Formula & Space group & System & Theory & Remark & Result \\
\hline
CsBrF6 & R-3 & - & GW (G0W0@PBEsol) & - & calculated band gap E$_{g}$ 7.08 eV \\
BiS$_{4}$V & #187 & -1.2% uniaxial deformation along [1$\bar{1}$00] & PBE+D3(BJ) & - & cell volume per atom 20.0 Å³/atom \\
Co$_{2}$Si$_{2}$Zr & #139 & under biaxial strain of +1.5% in the (001) plane & PBEsol & - & cell parameter a 3.759 Å; length of lattice vector c 9.473 Å; D$_{calc}$ 6.583 g/cm3; average nearest-neighbour interatomic distance 2.364 Å; shortest bond length from Co to its first coordination sphere 2.229 Å; longest center-to-vertex distance in the Co coordination polyhedron 2.229 Å \\
AlAuHf & #216 & - & WC & doubtful & hole effective mass m$_{h}$* harmonically averaged over directions 0.258 m0 \\
Al$_{3}$Co$_{2}$CuRu$_{2}$ & #10 & (001) biaxial strain, ε$_{∥}$ = +3%, ε$_{⊥}$ = 0 & LDA & - & D(E) averaged from about 0.2 eV below to about 0.2 eV above E$_{F}$ 1.098 states/eV per atom \\
CHf$_{5}$N$_{4}$ & #166 & under biaxial strain of -3.6% in the (0001) plane & PBEsol & - & D(E) averaged from about 0.2 eV below to about 0.2 eV above E$_{F}$ 0.264 states/eV per atom; strain-induced change in total energy 50.43 meV/atom; mean in-plane stress σ$_{∥}$ (positive = tensile) -19.96 GPa \\
CNZr$_{2}$ & #12 & - & PBE & - & D(E) averaged from about 0.2 eV below to about 0.2 eV above E$_{F}$ 0.264 states/eV per atom \\
MoSSe & #164 & under biaxial strain of +0.8% in the (0001) plane & r²SCAN+D3(BJ) & - & CBM effective mass 0.57 m0 \\
GeHfO$_{8}$Ti$_{2}$ & #25 & - & revTPSS & - & calculated min. direct gap 2.370 eV \\
GaSc3AlN5 & Cm & - & r²SCAN & - & average distance from the Ga site to its 6 nearest neighbors 2.180 Å \\
InSbTe$_{3}$ & #8 & under an applied pressure of 1 GPa & PBE+D3(BJ) & - & calculated band gap E$_{g}$ 0.00 eV \\
AlInO$_{3}$ & #161 & under an applied pressure of 15 GPa & LDA & - & CBM effective mass 0.32 m0 \\
H$_{4}$Mg$_{3}$O$_{5}$ & #164 & -2% uniaxial deformation along [1$\bar{1}$00] & SevenNet-l3i5+D3(BJ) (machine-learned potential) & - & cell volume per atom 8.1 Å³/atom \\
TiMoSe2Te2 & P-6m2 & -1.6% biaxial strain in the (0001) plane & PBE+D3(BJ) & - & cell volume per atom 21.8 Å³/atom \\
Pb7Bi4Se13 & C2/m & +1% uniaxial strain along [100] & LDA & - & hole effective mass m$_{h}$* harmonically averaged over directions 1.783 m0; strain-induced change in total energy 0.389 meV/atom; uniaxial stress σ (positive in tension) 0.457 GPa \\
trigonal BaSi2 & P-3m1 & +3% shear strain between [11-20] and [0001] & PBE & doubtful & mean Fermi velocity ⟨v$_{F}$⟩ 5.444 10⁵ m/s \\
zinc-blende SiGe & F-43m & -1% uniaxial strain along [111] & LDA & doubtful: the k-points may have missed a band edge, or a crossing of bands & CBM effective mass 0.27 m0 \\
FeSn$_{2}$ & #69 & +1% uniaxial deformation along [001] & PBE & - & cell parameter a 5.384 Å; b 9.251 Å; length of lattice vector c 9.273 Å; D$_{calc}$ 8.435 g/cm3; average nearest-neighbour interatomic distance 2.763 Å; shortest bond length from Sn to its first coordination sphere 2.797 Å \\
Ba$_{2}$Br$_{6}$Mg & #164 & - & PET-MAD-S 1.6 (machine-learned potential) & - & formation energy from the elements -2.26 eV per atom \\
Ca$_{2}$Ge$_{2}$MgPb & #115 & - & PBE & - & cell volume per atom 28.9 Å³/atom \\
ordered In$_{0.5}$Al$_{0.5}$P & #160 & +2.4% uniaxial deformation along [11$\bar{2}$0] & LDA & - & cell volume per atom 22.5 Å³/atom \\
AgCuRu & #44 & under an applied pressure of 3 GPa & PBEsol & - & cell parameter a 2.578 Å; b 3.788 Å; length of lattice vector c 8.428 Å; D$_{calc}$ 11.00 g/cm3; average nearest-neighbour interatomic distance 2.578 Å; average distance from the Ru site to its 12 nearest neighbors 2.688 Å \\
Zn4Sn2SiGeN8 & P1 & -3% biaxial strain in the (001) plane, other dimensions held & PBE & - & CBM effective mass 0.17 m0 \\
C15 Al$_{2}$Sc & - & - & r²SCAN & - & cell volume per atom 18.0 Å³/atom \\